First-principles data

According to r²SCAN, AlMo2B2 [P4/mbm] has a Mo 4d contribution to N(EF) in states per eV per Mo atom of 0.92, an Al 3p contribution to N(EF) in states per eV per Al atom of 0.12 and a B 2p contribution to N(EF) in states per eV per B atom of 0.089.